DFT results

compound & theory & remark & log10(kf/s⁻¹) at 200 °C & log10(kf/s⁻¹) at 300 °C & log10(kf/s⁻¹) at 400 °C & log10 of the backward rate constant in site⁻¹ s⁻¹ at 300 °C and unit coverages \\
\hline
the reaction CCHC* → CHC* + C* on Ru(0001) & harmonic transition-state theory on rev-vdW-DF2 & this method missed its lab check on barriers & 4.3 & 5.9 & 7.1 & 2.3 \\
the reaction CHNH* → CH* + NH* on Mo(111) & harmonic transition-state theory on r2SCAN+rVV10//rev-vdW-DF2 & the same calculation in rev-vdW-DF2 missed its lab check on barriers & 8.6 & 9.4 & 9.9 & 1.1 \\